First-principles data

When vacancy-mediated Sb diffusion on the Si sublattice in 4H-SiC (path: the lowest for long-range travel within one plane, charge +1) is calculated with DFT-PBEsol (remark: a rival form or path lies close; the supercell may bias an open shell's anisotropy; not checked against measurements), the strain derivative of the migration barrier for biaxial strain in the (001) plane (tensile positive) is -316 meV/%, the lower limit over orientations of the slope of hopping barrier versus tensile strain, uniaxial loading along [100] is -181 meV/% and the maximum strain derivative of the migration barrier over orientations, uniaxial stress along [100] (tensile strain positive) is -24 meV/%.
We ran DFT-r2SCAN on interstitial Mn diffusion in ferroelectric orthorhombic HfO$_2$ (path: the lowest for long-range travel along one line, charge +3) (remark: depends on the cell's size; the supercell may bias an open shell's anisotropy; not checked against measurements) and found that its strain derivative of the migration barrier for biaxial strain in the (001) plane (tensile positive) is -107 meV/% and its strain coefficient of the migration energy under uniaxial tension along [100] is -89 meV/%.